DFT results

PtSrZn (P-6m2, No. 187), Hg at the Zn position, 1 of 8 replaced by DFT-PBEsol → mean density of states in a window of roughly ±0.4 eV centred on E<sub>F</sub> 0.406 states/eV per atom
ZrInSb2 (Amm2), Y substituting for Zr, 1 in 6 by HISS → mean density of states in a window of roughly ±0.4 eV centred on E<sub>F</sub> 0.278 states/eV per atom